DFT results

Within DFT (r2SCAN), the (001) surface plane of AuTa2Hf [P4/nmm, no. 129] is found to have a work function of 4.6 eV.